Formula & Space group & System & Theory & Remark & Surface energy [J/m2] \\
\hline
In$_{2}$SnBr$_{2}$I$_{2}$ (110) surface & C2/m, No. 12 & slab thickness = 12.4 Å & r2SCAN+rVV10+SOC & doubtful: it includes the strain energy of another functional's geometry & 0.20 \\